| Compound | Symmetry | Theory | Result |
|---|---|---|---|
| RhPt9Zn2 | P4/mmm | r2SCAN | states at the Fermi level per eV per atom of its element (Rh 4d) 1.34; states at the Fermi level per eV per atom of its element (Pt 5d) 0.90; states at the Fermi level per eV per atom of its element (Zn 3d) 0.008 |
| orthorhombic Ca₂Cu₃Ge₅ | Ibam, orthorhombic | r2SCAN | plasma frequency 4.07 eV; rms Fermi velocity 6.72 ×10⁵ m/s; resistivity times mean free path 22.3 ×10⁻¹⁶ Ω m²; lowest plasma frequency 2.62 eV; highest plasma frequency 5.43 eV; resistivity times mean free path along best axis 14.0 ×10⁻¹⁶ Ω m² |